Computed values

| Crystal | Theory | Interatomic distance from niobium to the bromine atom of the leaving ligand in the reactant [angstrom] | Total bond order to the leaving ligand (Wiberg-Mayer analysis) | Compliance-based force constant of the bond that breaks [N/m] | Atoms-in-molecules (AIM) charge on the leaving ligand in the reactant [e] | D_e (frozen fragment geometries) [kJ/mol] |
|---|---|---|---|---|---|---|
| gas-phase reaction NbF4Br → NbF4 + Br | PBE0-D3(BJ) | 2.404 | 1.11 | 219 | -0.43 | 388 |